DFT results

r2SCAN on r2SCAN+rVV10 geometries gives a C atom (in a molecule with no bond to the surface; bonded to 3 H and C) of intact adsorbed BuOH on hydroxylated α-Al₂O₃(0001) (15.3 bridging OH/nm²) (areal coverage of 0.73 per square nanometer) a Bader effective charge of carbon in the ground state of -0.01 e, an atoms-in-molecules (AIM) charge on C with the core vacancy present and its charge counted of -1.10 e and a gain in QTAIM electron population of the adsorbate due to the core hole (exaggerates the charge transfer) of 0.06. DFT-PBEsol gives an ordered alloy with P substituting for 1 of 16 Ru atoms in ruthenium (P6₃/mmc) (neutral Ru15P cell of symmetry Pm) an average lattice constant a (per host unit cell) of 2.684 Å and an average c-axis length normalized to the host unit cell of 4.252 Å. HSE06-D3(BJ)//r2SCAN+rVV10 with a ωB97M-V cluster correction gives the etch step (*O)3SiF + HF(g) → (*O)2SiF2 + *OH (HF breaking the Si-O back bond) on α-quartz SiO2(10-10) with 7.6 vicinal silanols per nm² (1.31 nm² cell) (remark: r2SCAN+rVV10 missed its lab check on barriers; a lower path may exist) an energy barrier from the adsorbed reactants to the transition state of 1.92 eV, a TS energy relative to isolated reactants of 1.26 eV and a reverse barrier of 1.59 eV. r2SCAN-D4/SMD//B3LYP-D4 predicts that wet-chemical oxidation of the Ge–Ge bond in the germanium model GeH₂(GeH₃)-GeH₃ with aqueous Br₂ as the oxidant (one-step oxidation pathway at c_etchant = 1 M, model with 3 additional explicit H₂O) (remark: this method missed its lab check) has a G(reactant complex) − G(separated reactants) at 25 °C of 22.3 kJ mol⁻¹, an activation Gibbs energy ΔG‡ with respect to separated reactants, 2 Ge–Br bonds forming as Ge–Ge and Br–Br bonds break, 25 °C of 61.6 kJ mol⁻¹ and a G(product complex) − G(separated reactants) at 25 °C of -185.4 kJ mol⁻¹. optB88-vdW//rev-vdW-DF2 predicts that Si₂Cl₆ adsorbed on the Si-terminated Mo₃Si(110) surface precovered with 8.9 Si atoms/nm² (periodic surface cell of 1.35 square nanometres) (remark: the same calculation in rev-vdW-DF2 missed its lab check on clean surfaces) has an adsorption energy E_ads (negative = bound) of -0.78 eV. r2SCAN+rVV10 predicts that the band of the wag of NH2 bonded to Al (the lower in wavenumber of 2 such; one mode per cell) at the reacting site after the step N-H* + HfCl4 → N-HfCl3* + HCl on AlN(101̄0) fully covered with Al–NH₂ and N–H groups (one adsorbate per top-layer Al or N) (slab model with a cell area of 0.9 nm²) (remark: not checked against measurements; noisy force constants; the product may have lower forms; less sure, as it couples to atoms that were held) has an infrared intensity I⊥ (per cell, field perpendicular to the surface plane) of 15 km/mol. DFT-PBEsol predicts that MgO in the rock-salt structure with Be occupying 8 of the 16 Mg sites in the cell (space group P1, single quasi-random configuration, relaxed stress-free cell, referred to pseudocubic axes a ≤ b ≤ c) (remark: not checked against measurements; the rock-salt cell is probably only metastable; the rock-salt cell is far from its ideal form; includes local shifts around the defects) has a polar displacement parallel to a averaged over magnesium sites of 0.081 Å, a site-averaged Mg polar displacement δb of 0.082 Å, an average c-axis polar displacement of magnesium atoms of 0.045 Å and an ionic polarisation using formal charges of 40.6 μC/cm2. r2SCAN+rVV10 predicts that polar o-Hf₀.₅Zr₀.₅O₂ co-doped on the cation sublattice with La (9.38%) and V (9.38%) (zero external stress, one Hf₁₃Zr₁₃La₃V₃O₆₄ SQS supercell, one domain, index 1 for the long axis and 3 for the polar axis, pointing along P relative to fluorite) (remark: not checked against measurements; the polar phase is strongly distorted) has an e31 of -3.61 C m⁻², an e32 of -2.29 C m⁻², an e15 of -0.41 C m⁻² and an e24 of 0.84 C m⁻². r2SCAN+rVV10 with HSE06 band edges gives the point defect Pd_Cd in ordered Mg₀.₇₅Cd₀.₂₅Te (P4̄3m) (chemically ordered alloy) (remark: spin-orbit coupling matters here, and is left out; less sure for a partly filled d or f shell; the host's gap may be too narrow) a donor level (+/0) above Ev of 0.55 eV, a donor level (+/0) below Ec of 2.20 eV, an acceptor level (0/-) above Ev of 1.43 eV, an acceptor level (0/-) below Ec of 1.33 eV, a double acceptor level (-/2-) above Ev of 2.41 eV and a double acceptor level (-/2-) below Ec of 0.34 eV. r2SCAN+rVV10 predicts that planar-constrained hexagonal h-AlN with 8.33% of the cations replaced by Sr and 8.33% by Zr (0 GPa, Al₄₀Sr₄Zr₄N₄₈ quasirandom supercell, single configuration) has a cell volume normalised by the number of cation sites of 21.88 Å^3 and a c/a ratio of 1.277. DFT-r2SCAN predicts that Y on La's site next to interstitial O in hexagonal La2O3 (P-3m1) (in its lowest form at each charge) (remark: not checked against measurements) has a relaxation volume for q = -2, EF at the VBM of 16.8 Å^3, a V_rel (q = -2, EF = CBM) of 16.2 Å^3, a strain derivative of the defect formation energy, dE_f/dε, for biaxial tension in the (001) plane, q = -2, EF at the VBM of -129 meV/%, a strain sensitivity of the defect formation energy under [100] uniaxial tensile stress, signed minimum over orientations (q = -2, Fermi level at VBM) of -31 meV/% and a maximum strain derivative of the defect formation energy over orientations, uniaxial tension along [100], charge state -2, Fermi level at the VBM of -12 meV/%. DFT-r2SCAN predicts that the point defect Arᵢ in ordered Mg₀.₁₂₅Zn₀.₈₇₅Se (F4̄3m) (chemically ordered alloy) has a Bader charge of the Ar atom in charge state 0 of -0.14 e. RPBE//rev-vdW-DF2 predicts that H₂* → 2 H* on aluminum/rhodium-terminated RhAl(110) precovered with 13.8 hydrogen atoms per square nanometre (periodic surface cell of 1.01 square nanometres) (remark: getting through the layer probably has a higher barrier; it binds differently on the clean surface) has a difference in gas-referenced transition-state energy between the covered and clean surfaces (covered − clean) of 0.59 eV. r2SCAN on r2SCAN+rVV10 geometries gives a surface Ge atom (bonded to H and 3 Ge; 1.6 Å below the adsorbate-free surface's top heavy atom) beside reacted SiHCl3 (split into Cl3HOSi (with OH from the slab, with no bond to the surface) and H (on Ge)) on Ge(100)-(2×1) with one OH and one H coadsorbed on each dimer in a non-alternating arrangement along the row (areal coverage of 0.78 per square nanometer) (remark: other products may be lower) a Bader effective charge of germanium in the ground state of 0.31 e and an atoms-in-molecules (AIM) charge on Ge with the core vacancy present and its charge counted of 0.01 e. DFT-PBEsol predicts that Nb_1 on Cu(111) (remark: the same calculation in r2SCAN+rVV10 missed its lab check on metal adatoms) has an adsorption energy relative to the free atom (negative = bound) of -3.953 eV. LAK on r2SCAN geometries predicts that the 96 O atoms in a-InGaZnO (In:Ga:Zn = 5:1:3) (melt-quench model no. 6, without defects) (remark: such values missed their lab check; a learned potential made the glass) has a site-averaged absolute value of C_Q for ¹⁷O (all O sites) of 2.89 MHz, an average absolute ¹⁷O NQCC (C_Q) across the 26 sites bonded to 3 metal cations of 4.23 MHz, an average absolute ¹⁷O NQCC (C_Q) across the 67 sites bonded to 4 metal cations of 2.39 MHz and an average absolute ¹⁷O NQCC (C_Q) across the 3 sites bonded to 5 metal cations of 2.44 MHz.